DFT results

| formula | space group | case | functional | spin density integrated over the atom's Voronoi cell [electrons] |
|---|---|---|---|---|
| monoclinic HfO2 | P21/c | Mo on Hf's site, charge 0, spin 1, about C1 symmetry, nucleus: Hf with 7 O at 2.04 to 2.24 Å, 3.41 Å from the atom with the most spin | PBEsol on HSE06 geometries | 0.004 |